DFT results

formula & symmetry & case & functional & remark & result \\
\hline
monoclinic NbWS2Se2 & No. 12 & isolated sheet, 1 monolayer & r²SCAN+SOC & doubtful: it includes the strain energy of another functional's geometry & E_form -0.90 eV/atom \\
hexagonal LaZnSi & No. 194 & zinc-site lithium, sublattice concentration 1/12 & SG4 & - & mean density of states in a window of roughly ±0.4 eV centred on EF 0.622 states/eV per atom \\
orthorhombic ordered Ta0.5Nb1.5Ga & No. 38 & - & PET-OMAD-S (machine-learned potential) & - & E_form -0.16 eV/atom \\
orthorhombic MgScTiS4 & No. 74 & neutral scandium-on-magnesium antisite defect, supercell size: 28 atoms, reference: pure elements & r2SCAN & - & ΔEf -0.71 eV \\